Simulation summary

Compound  System  Functional  Remark  Result
F-covered monoclinic HfO₂(1̄11), 18.3 F atoms/nm²  etch step *HfF5 + HCl(g) → *HfF5-Cl + H (on 1 F) (HCl splitting its H-Cl bond), 1.31 nm² surface cell  r²SCAN+rVV10  the surface is metastable, as it has a lower form  r(Hf-Cl) at the TS, bond formed 2.72 Å; interatomic Cl-H distance in the activated complex (bond cleaved by the reaction) 1.40 Å; lower bound on the imaginary-mode wavenumber of the transition state 227 cm^-1
bare TiN(100)  reaction HfCpCl3 → Hf(C5H5)Cl2* + Cl* (HfCpCl3 = trichloro(cyclopentadienyl)hafnium), 1.16 nm² cell  r²SCAN+rVV10  -  Hf–Cl separation at the saddle point for the bond that breaks 3.48 Å; lower limit on the imaginary-mode wavenumber at the TS 59 cm^-1; ΔZPE‡ relative to the separated reactants 0.01 eV
bare TiC(100)  reaction HfCl4 → HfCl3* + Cl*, 1.21 nm² cell  r²SCAN+rVV10  -  Hf–Cl separation at the saddle point for the bond that breaks 3.99 Å; lower limit on the imaginary-mode wavenumber at the TS 75 cm^-1; ΔZPE‡ relative to the separated reactants 0.02 eV
α-cristobalite SiO₂(101) at a single-silanol coverage of 4.9 groups/nm²  etch step (*O)HfF3 + HCl(g) → *OH + HfClF3(g) (HCl breaking the last Hf-O back bond; once the site has reacted with 2 HF; Hf in place of the reacting Si atom; the site also has a dative bond to *OH), 1.63 nm² surface cell  r²SCAN+rVV10  the reference surface relaxed to a lower form; the saddle covers only a later part of the step  Hf-Cl distance at the transition state (a bond that the reaction forms) 2.84 Å; O-H distance at the transition state (a bond that the reaction forms) 1.37 Å; chlorine–hydrogen separation in the transition state for the bond that breaks 1.44 Å; Hf-O distance at the transition state (a bond that the reaction breaks, shortest of 3) 2.10 Å; Hf-O distance at the transition state (a bond that the reaction breaks, longest of 3) 2.60 Å; lower bound for the imaginary wavenumber at the transition state 364 cm^-1
Ru(0001) clean surface  reaction HfCl4 → HfCl3* + Cl* (dissociative adsorption), 1.01 nm² surface cell  r²SCAN+rVV10  -  R(Hf-Cl) in the transition-state geometry, bond broken 2.77 Å; lower bound on ν‡ (imaginary mode, absolute value) 45 cm^-1